Q: What does r2SCAN+rVV10 give for Cl4 I2 Mn1 V1 [C2/m]?
A: The spin polarization around the Fermi energy is 100 % and the max. atomic spin moment ms is 4.167 μB.

Task: estimate the vdW-DF result for Mn3 Nb2 Ti1 [P4/mmm].
Answer: spin polarization around the Fermi energy -8.90 % and max. atomic spin moment ms 0.089 μB

Q: What does OFR2 give for Ga1 Ir2 Mn1 [P4/mmm] (parallel magnetic moments) (remark: doubtful: the average over energy may be far from the value at the Fermi level itself, and can even change the other way)?
A: The spin polarization around the Fermi energy is 87.14 %.

Task: estimate the DFT-PBEsol result for Fe4 Ga1 Hf5 [P4/mmm] (remark: doubtful).
Answer: spin polarization around the Fermi energy 49.01 %